First-principles data

crystal & case & functional & result \\
\hline
α-cristobalite SiO$_2$(101) slab bearing 4.9 single silanols (≡Si-OH) per square nanometer of surface & band of the Si-O stretch of OH bonded to Si (mixed with the motion of the slab's own bonds; bend of OH bonded to Si; the higher in wavenumber of 2 such; one mode per cell) at the reacting site before the step O-MoCl4* + H2O → O-MoCl3(OH)* + HCl (earlier: MoCl5 binds at O-H and loses Cl as HCl), cell covering 1.6 square nanometres & r²SCAN+rVV10 & mean internuclear distance r of the bonds taking part in the stretch 1.622 Å; longitudinal interatomic force constant (Cartesian IFC) of the bond 27.1 eV/Å²; proportion of the band due to the named motion 41 % \\
β-Si$_3$N$_4$(0001) with 6.0 NH$_2$/nm² and 6.0 NH/nm² & band of the antisymmetric N-H stretch of weakly hydrogen-bonded NH2 bonded to Si (2 modes per cell) at the reacting site before the step N-H* + SiMe2(NMe2)2 → N-SiMe(NMe2)2* + CH4, cell covering 1.5 square nanometres & r²SCAN+rVV10 & mean internuclear distance r of the bonds taking part in the stretch 1.011 Å; longitudinal interatomic force constant (Cartesian IFC) of the bond 41.9 eV/Å²; d$_{HB}$(H···N) 2.24 Å \\